With HSE06, we obtain for the (C(Si) + C(Si)) complex in 3C-carborundum (3C polytype, charge +1, spin 1/2, about Cs symmetry, nucleus: Si with 4 C at 1.87 to 1.90 Å, 1.9 Å from the atom with the most spin, mean of 2 alike) (remark: the isotropic part lacks core polarization) an isotropic ²⁹Si hyperfine coupling a of 31.9 MHz and an axial ²⁹Si hyperfine coupling b (A∥ = a + 2b) of 0.91 MHz.